Computed values

Formula, Case, Functional, Remark, ²⁹Si a_iso [MHz], Axial spin-dipolar term b of the ²⁹Si A-tensor (A∥ = a_iso + 2b) [MHz]
4H-silicon carbide, "vanadium atom occupying a Si lattice site adjacent to a P atom occupying a Si lattice site, 4H polytype, charge 0, spin 1, on the quasi-cubic site of Si and the quasi-cubic site of Si, about C1 symmetry, nucleus: Si with 4 C at 1.85 to 1.90 Å, 3.09 Å from the atom with the most spin", r2SCAN on HSE06 geometries, the isotropic part lacks core polarization, -19.5, -1.14